| Compound | Space group | Case | Functional | Remark | Electron affinity χ [eV] |
|---|---|---|---|---|---|
| InGa3Se4 | - | neutral In vacancy in a sheet, 32-atom cell | r2SCAN+rVV10 | doubtful | 6.00 |
| Sr3GeO | Pnma | (100) surface, 3.5 Å film | HSE06 | - | 2.33 |
| CaSn2Br6 | C2/m | sheet, 1 layer | HSE06 | - | 3.69 |
| Ge2 Se1 Te1 | R3m | 2D sheet, 1-layer slab | HSEsol | doubtful | 3.27 |